Simulation summary

When monoclinic Ti6C5 in C2/m is calculated with phonons alone in r2SCAN, at 300 K, the electron MFP at room temperature (r²SCAN, incl. SOC correction if any) is 12.2 nm and the r2SCAN electron-phonon resistivity at room temperature, SOC-corrected where applicable is 16.21 uOhm cm.